At the HSE06 ΔSCF on r²SCAN+rVV10 geometries level, a surface Hf atom (bonded to 6 O, and to Cl of the adsorbate; 3.3 Å below the adsorbate-free surface's top heavy atom; one of 2 alike) beside intact adsorbed ZrCl4 on am-HfO2 with a surface OH concentration of 6.7 per nm² (coverage 0.84 per nm²) (remark: its lab check passed, but had no case like this; one small patch, and a learned potential made the glass; its calibration, in a metal, may not carry over; a bond of the surface opens; less sure for a transition metal in a compound) shows a BE(Hf 4f7/2) relative to E_vac of the surface prior to adsorption (single-line experimental calibration) of 20.69 eV.